First-principles data

In the lab, Al on GaSb shows a Schottky barrier for electrons of 0.6 eV (300 K, n-type; average where reported values spread). With r2SCAN+rVV10 with HSE06 band edges, we obtain for Al(111)/GaSb(110) (remark: this method failed a lab check: a barrier's change between two metals on one substrate) an electron barrier height of 0.45 eV and a hole barrier height of 0.16 eV.
Calculations on the ScIn<sub>3</sub>/O-terminated diamond(001) contact with r2SCAN with HSE06 band edges (remark: this method failed its lab check) yield an electron barrier height of 4.09 eV and a hole barrier height of 1.21 eV.
With r2SCAN+rVV10 with HSE06 band edges, we obtain for Au(110)/InGaAs<sub>2</sub>(100) [zincblende (110)] (remark: this method failed a lab check: a barrier's change between two metals on one substrate) an electron barrier height of 0.16 eV and a hole barrier height of 0.40 eV.
Calculations on the C54-TiSi<sub>2</sub>(010)/Si(001) interface with r²SCAN (remark: an idealized interface; this method failed its lab check) yield an electron injection barrier at the contact of 0.27 eV and a Φ<sub>Bp</sub> of 0.51 eV.
With r2SCAN+rVV10 with HSE06 band edges, we obtain for TiAl(001)/In<sub>2</sub>Si<sub>2</sub>O<sub>7</sub>(110) (remark: this method failed a lab check: a barrier's change between two metals on one substrate) an electron barrier height of 0.06 eV and a hole barrier height of 4.72 eV.
Experimentally, Ni on HfO2 has a Schottky barrier for electrons of 3.4 eV (ALD film on (100) Si, internal photoemission). Calculations on tetragonal zirconia-type HfO<sub>2</sub>(001) covered by Ni(001) with r2SCAN+rVV10 with HSE06 band edges yield an electron barrier height of 1.86 eV.
With r2SCAN with HSE06 band edges, we obtain for the Lu/diamond(111) contact (remark: this method failed its lab check) an electron barrier height of 3.98 eV and a hole barrier height of 1.31 eV.
With r2SCAN with hybrid band edges, after melting in r2SCAN, we obtain for a-Hf<sub>0.6</sub>Al<sub>0.4</sub>O<sub>1.8</sub> on SiGe (remark: this method failed its lab check) a conduction-edge offset (insulator minus the semiconductor) of 2.24 eV and a valence-edge offset (barrier for holes from the semiconductor into the insulator) of 3.463 eV.
Calculations on the Cr<sub>3</sub>Ga/AlN(0001) contact with r2SCAN with HSE06 band edges (remark: this method failed its lab check) yield an electron barrier height of 2.33 eV and a hole barrier height of 3.28 eV.
With r2SCAN+rVV10 with HSE06 band edges, we obtain for the Al(110)/1L-MoS<sub>2</sub> junction (remark: this method failed a lab check: a barrier's change between two contacts, against spectra) an electron barrier height of 0.322 eV and a hole barrier height of 1.756 eV.
Calculations on the ZrGa<sub>2</sub>/Ge(110) contact with r2SCAN with HSE06 band edges (remark: this method failed its lab check) yield an electron barrier height of 0.43 eV and a hole barrier height of 0.22 eV.
Calculations on Ag<sub>3</sub>Sn(001)/Sm<sub>2</sub>O<sub>2</sub>Se(01-11) with r2SCAN+rVV10 with HSE06 band edges (remark: this method failed a lab check: a barrier's change between two metals on one substrate; 4f levels left out) yield an electron barrier height of 1.68 eV and a hole barrier height of 1.29 eV.
Calculations on ErH2 on Ge(110) with r2SCAN with HSE06 band edges (remark: this method failed its lab check; 4f levels left out) yield an electron barrier height of 0.49 eV and a hole barrier height of 0.16 eV.
Calculations on Ti<sub>2</sub>InN(0001)/SrMg<sub>2</sub>Bi<sub>2</sub>(0001) with r2SCAN+rVV10 with HSE06 band edges (remark: this method failed a lab check: a barrier's change between two metals on one substrate) yield an electron barrier height of -0.13 eV.
With r2SCAN with HSE06 band edges, we obtain for the MoSi<sub>2</sub>/Si(111) contact, with Mg segregated at the interface (remark: this method failed its lab check) an electron barrier height of 0.48 eV and a hole barrier height of 0.63 eV.
With r2SCAN+rVV10 with HSE06 band edges, we obtain for α-W(100)/In<sub>2</sub>O<sub>3</sub>(100) (remark: this method failed a lab check: a barrier's change between two metals on one substrate) an electron barrier height of -0.41 eV and a hole barrier height of 3.01 eV.